[r²SCAN+rVV10] non-crystalline SiCN hydrogenated to 39 at.% H (cell formula Si₃₆N₂₂C₂₈H₅₄), reaction Si-H + HCl → Si-Cl + H2 of one molecule with one Si-H bond, for cleavage of one typical Si–H bond of length 1.5 Å, Si center bound to 1 H, 1 N and 2 C, departing H bound to 1 Si (remark: not checked against measurements; the glass is a bond-switching model): reactant complex energy with respect to the isolated molecule and the empty glass = -0.45 eV
[r²SCAN (VASP)] C1 Si1 (P6₃mc), P_Si at the (4,4) quadruple Shockley stacking fault (4SSF) on (0001), 4H polytype, Zhdanov stacking sequence running towards the silicon face, in the +1 charge state (remark: not checked against measurements; uncertain by about 0.01 eV from the potential step across the fault): energy change on moving the guest from a bulk cubic site on its lower-energy side of the polar fault to the site nearest the fault plane (negative if bound) = 0.172 eV, energy change on moving the guest from a bulk cubic site on its lower-energy side of the polar fault to the lowest-energy site near the fault (negative if bound) = 0.099 eV
[r²SCAN-D4//ωB97X-D3(BJ)] reaction intermediate of Al(CH₃)₂Cl + AlI₃ → Al(CH₃)₂I + AlClI₂ (ligand exchange, gas phase), in the singlet state, with the new bonds and those yet to be cleaved (remark: not checked against measurements): 298 K enthalpy referenced to the isolated reactants = -114.4 kJ mol⁻¹
[PBEsol] monoclinic HfO₂, space group P21/c, lattice-matched to the polar phase's (011) plane under +2% biaxial strain, in its own preferred orientation by energy (remark: not checked against measurements): mean static relative permittivity at constant strain = 19.9, static permittivity normal to the film (at fixed strain, with its long axis at about 45° to the film's normal, its twofold axis in the film's plane and the normal within its obtuse angle) = 21.4, one third of the trace of the optical dielectric tensor = 5.19, lowest principal low-frequency permittivity at constant strain, electronic plus ionic = 17.2, intermediate principal clamped static permittivity ε^S = 20.9, maximum principal static dielectric constant, strain-clamped = 21.7
[PBE0-D3(BJ)] gaseous Pd(C5Me5)2 (remark: a ground state's spin is unsure): closest Pd-C separation between the central atom and its ligands = 2.151 angstrom, longest Pd-C bond length, centre to ligand = 2.665 angstrom, intrinsic atomic orbital partial charge on the central palladium = 0.62 e, QTAIM atomic charge q(Pd) at the central atom = 0.34 e
[ωB97M-V/SMD//B3LYP-D4 with no outer waters] [MoCl₂(H₂O)₄]⁺(aq), geometry: octahedral, multiplicity: 4: Mo–Cl Wiberg BO = 0.59, Wiberg bond index (WBI) of the Mo–water bond = 0.35
[ωB97M-V//ωB97X-D3(BJ)] gaseous WMe6, name: hexamethyltungsten: C 2p weight in the hole orbital created by vertical ionization = 74 %, W 5d weight in the hole orbital created by vertical ionization = 9 %, H 1s weight in the hole orbital created by vertical ionization = 6 %, C 2s weight in the hole orbital created by vertical ionization = 6 %, root-mean-square radius of the orbital emptied on vertical ionisation = 2.2 angstrom
[PBEsol + a Boltzmann-Landauer line model] polycrystalline bcc W interconnect line with a 1 nm nonconducting liner, depth-to-width ratio 2, at 295 K, specularity p = 0, grain length equal to conductor width (remark: not checked against measurements; some of the line model's inputs missed their lab checks): interconnect line resistance per unit length, trench width 8 nm = 4150 Ω/μm, interconnect line resistance per unit length, trench width 10 nm = 1930 Ω/μm, interconnect line resistance per unit length, trench width 15 nm = 533 Ω/μm, interconnect line resistance per unit length, trench width 20 nm = 226 Ω/μm, interconnect line resistance per unit length, trench width 50 nm = 19.1 Ω/μm, interconnect line resistance per unit length, trench width 12 nm = 1070 Ω/μm
[PBEsol on HSE06 geometries] diamond cubic Si (Fd-3m), Al on Si's site next to interstitial Cr, charge 0, spin 5/2, about C3v symmetry, nucleus: Cr with 9 Si at 2.50 to 2.77 Å and 1 Al at 2.51 Å, part of the defect and with the most spin (remark: transition-metal guests' couplings missed their lab check; the orbital term is left out, and may be large): isotropic component of the chromium-53 hyperfine tensor = 13.5 MHz, anisotropic hyperfine constant b of ⁵³Cr (A∥ = a + 2b) = 0.24 MHz
[r2SCAN] amorphous InGaZnO₄ generated with a cooling rate of 270 K/ps, In atom (bonded to 5 O; 3.05 Å from the defect) at interstitial H (charge +1; as a hydroxyl; nearest metals Zn at 2.4 Å, Zn at 2.5 Å, Ga at 2.6 Å, In at 2.8 Å and Zn at 2.8 Å) (remark: such values missed their lab check, which had only other elements; a learned potential made the glass; includes a lasting rearrangement of the glass): ¹¹⁵In quadrupolar coupling constant C_Q = -161 MHz, EFG tensor asymmetry = 0.86
[ωB97M-V//ωB97X-D3(BJ)] gas-phase dissociation Ni(CNMe)⁻ → Ni⁻ + CNMe, CNMe: methyl isocyanide (remark: not checked against measurements; unsure, as CCSD(T) disagrees; the double hybrid and the other functionals disagree; spin-contaminated): fragmentation energy at 0 K = 0.21 eV
[r²SCAN+rVV10] otherwise clean Si₀.₅Ge₀.₅(001)-2×1 with its in-plane lattice constant fixed to that of Si (strain −2.0%), reaction SiH2CH3* → SiH(CH3)* + H* (decomposition of an adsorbed fragment; the group's H moves to a surface Si atom that is three or more bonds from its site, and its Si atom bonds to a surface Ge atom that is two bonds from its site) at the two atoms of one dimer (Si-SiH2CH3 and Si-H), slab model with a 2.36 nm² lateral cell (remark: this method missed its lab check on barriers; a spin crossing wasn't calculated; a state with two lone dangling bonds may have a lower, spin-polarized form; a structure isn't fully relaxed; one random arrangement of the alloy): activation barrier from the start of the path = 0.99 eV, activation energy for the back reaction = 1.23 eV
[RPBE-D3//r²SCAN+rVV10] AlCl3 adsorbed on fluorinated bixbyite In2O3(111), with 10.1 F per nm², coverage 0.56 per nm², intact (remark: not checked against measurements; one of several forms of this termination; counts from the monomer, though the vapour can be largely dimers; a bond of the surface opens): adsorption energy, negative when adsorption is favourable = -2.16 eV
[ωB97M(2)//PBE0-D3(BJ)] the gas-phase reaction MoCl5(py) → MoCl5 + pyridine, py: pyridine (remark: this method missed its lab check): DH_298 (bond dissociation enthalpy) = 115.7 kJ mol⁻¹
[rev-vdW-DF2] Ir(111) with adsorbed SiF(CH₃)₂: Bader charge on the adsorbate (net) = 0.44 e, adsorption-induced work function shift Δφ for a surface area of 1.03 nm² per adsorbate = -0.25 eV, maximum harmonic vibrational wavenumber of the adsorbate = 3003 1/cm
[ωB97M-V/SMD//B3LYP-D4] the third transition state in the aqueous cleavage of the Si-N bond of Si(NH2)3-N(SiH3)2 (a cluster model of silicon nitride) by acid hydrolysis with H3O⁺, 3 further explicit waters, etchant at 1 mol/L, associative path; at this point: Si-O forms and 2 H transfers: WBI(Si–N_leaving) = 0.64, charge of the central Si in Knizia's intrinsic atomic orbital scheme = 1.71 e, charge of the departing N atom in the intrinsic atomic orbital basis = -1.32 e, Wiberg bond order of the Si–O bond being formed = 0.36
[r²SCAN+rVV10] (101̄0)-oriented β-Si₃N₄ whose initially bare surface has lost 2 N and gained 3 O at each of 2.3 sites per nm², periodic surface cell, 1.32 nm² in area (remark: a rebuilt layer, which a real surface needn't reach): mean Bader charge of added O bonded to 2 Si = -1.66 e, mean bonded O-Si interatomic distance, added O attached to 2 Si = 1.671 angstrom
[harmonic transition-state theory on RPBE//rev-vdW-DF2] the reaction Al(CH3CH(CH2)CH3)I2* → Al(CH3CH(CH2)CH3)I* + I* on Al-terminated Al3Ta(110): decadic logarithm of the forward rate coefficient in s⁻¹ at 200 °C = 11.3, decadic logarithm of the forward rate coefficient in s⁻¹ at 300 °C = 11.6, decadic logarithm of the forward rate coefficient in s⁻¹ at 400 °C = 11.7, log10 of the reverse rate constant in s⁻¹ at 300 °C, per site at unit coverages = 11.1, log10 of the reactive uptake coefficient per gas-surface collision at T = 300 °C = 0.0
[harmonic transition-state theory on RPBE//rev-vdW-DF2] the reaction CH3C(C)CHC(CH)CH3* → CH3C(C)CHC(C)CH3* + H* on Ru(0001): decadic logarithm of the forward rate coefficient in s⁻¹ at 200 °C = 12.2, decadic logarithm of the forward rate coefficient in s⁻¹ at 300 °C = 12.4, decadic logarithm of the forward rate coefficient in s⁻¹ at 400 °C = 12.6, log10 of the reverse rate constant in s⁻¹ at 300 °C, per site at unit coverages = 8.0
[r2SCAN] wurtzite AlN (P6₃mc), Ti-Li pair (Ti_Al–Li_Al), charge-state-specific ground-state geometry (remark: not checked against measurements): minimum principal component of the elastic dipole tensor, charge state -2, Fermi level at the valence band maximum (positive for expansion) = -8.1 eV, elastic dipole P_mid (intermediate eigenvalue, positive for outward expansion of the crystal), charge -2, E_F = VBM = 21.0 eV, largest principal value of the elastic dipole tensor in charge state -2 with the Fermi level at the VBM (positive for lattice expansion) = 21.3 eV
[LAK on r²SCAN geometries] non-crystalline In-Ga oxide of metal composition In:Ga = 1:1, Ga atom (bonded to 4 O; 2.67 Å from the defect) at interstitial H (charge -1; as H on metal; nearest metals Ga at 1.6 Å, In at 1.9 Å, Ga at 2.7 Å, In at 2.9 Å and Ga at 3.0 Å) (remark: such values missed their lab check; a learned potential made the glass; usually not the lowest form at this charge): C_Q(⁷¹Ga) = 15.4 MHz
[DD-PBE0 on r²SCAN+rVV10 geometries] Al1 O3 Sm1 (Pnma) (remark: 4f levels left out): calculated energy gap = 6.50 eV
[DD-r²SCAN] beta-Ga₂O₃, O-site C, oxygen site having 4 gallium neighbours, mean distance 2.01 Å, excess of spin-up over spin-down worth 1 μB at charge -1 and 0 μB at charge -2, charge -1 relaxed to a metastable form: (-/2-) level relative to the valence band maximum = 4.11 eV, (-/2-) level's depth below the conduction band minimum = 1.43 eV
[HSE06 on r²SCAN+rVV10 geometries] 0°-aligned HfS₂ van der Waals bilayer with no lateral offset (AbC AbC), stacking sequence read from the bottom up, capital letters denote anions (remark: not checked against measurements): calculated energy gap = 2.03 eV